Calculated properties

tetragonal Cs2NiBr5(100) surface (space group I4mm), 11.3 Å film by vdW-DF-C09 → ionization energy 5.61 eV
HfTe5 (space group Cm), sheet, 2 layers by LDA (remark: doubtful) → ionization energy 4.71 eV
orthorhombic SrPb2F6(001) surface (space group Immm), 6.2 Å film by HSE06 → ionization energy 7.03 eV
KSrBr3 (space group Cmcm), (110) surface, 12.6 Å film by HISS+SOC → ionization energy 7.56 eV
rhombohedral gallium(II) telluride (space group R-3m), 2D form, 2 layers by LDA → ionization energy 5.12 eV; vs experiment: GaTe (C2/m): ionisation energy 4.95 eV
Rb2TeO2F4 (space group I4/m), (101) surface, 20.4 Å film by r2SCAN → ionization energy 6.69 eV
tetragonal digallium pentatelluride(101) surface (space group I4/m), 20.6 Å film by rMGGAC → ionization energy 5.56 eV
hexagonal MgZnSSe(10-10) surface (space group P63mc), 10.4 Å film by HSE06 → ionization energy 6.30 eV
hexagonal TbH3O3 (space group P63/m), (0001) surface, 8.8 Å film by r2SCAN → ionization energy 2.45 eV
ScBi2AlO6 (space group P21/c), (010) surface, 11.2 Å film by PBEsol → ionization energy 5.58 eV
YGaSe2 (space group R-3m), (11-20) surface, 10.1 Å film by PBEsol → ionization energy 3.71 eV
Pt4S3Se5, 2D form by HSE06 (remark: doubtful) → ionization energy 6.25 eV
Rb2AgNbS4, (010) film, about 14 Å thick, with O for the outermost S by HSE06 → ionization energy 5.04 eV
Pb3SnSe4, (110) surface slab, about 12 Å thick ({100} on the underlying cubic axes), with Zn for the outermost Sn by PBEsol → ionization energy 4.29 eV
AgAuAl2O4 (space group P-6m2), (11-20) surface, 4.3 Å film by HSE12s → ionization energy 5.07 eV
LaScO3 (space group P-6m2), (11-20) surface, 11.9 Å film by LDA → ionization energy 5.25 eV
hexagonal Ba2Zn2SiSn(11-20) surface (space group P-6m2), 4.5 Å film by r2SCAN → ionization energy 2.96 eV
orthorhombic In2BiTe(001) surface (space group Cmcm), 12.4 Å film by r2SCAN → ionization energy 4.19 eV
rhombohedral sodium zirconium chloride (space group R-3), 2D form, 3 layers by LDA → ionization energy 8.19 eV
Sr2GeN2 (space group Cmce), (110) surface, 7.3 Å film by rev-vdW-DF2 → ionization energy 2.80 eV
CsPb2Cl5 (space group Immm), (100) surface, 10.8 Å film by r²SCAN+rVV10 → ionization energy 6.30 eV
orthorhombic distrontium silicate(010) surface (space group Fddd), 10.2 Å film by HSE06 → ionization energy 5.82 eV
orthorhombic Bi2Sb2S3Se3 (space group Pmc21), 2D form, 2 layers by r²SCAN+D3(BJ) (remark: doubtful) → ionization energy 5.60 eV
rhombohedral Mg4SeTe3(11-20) surface (space group R3m), 8.9 Å film by PBEsol → ionization energy 5.93 eV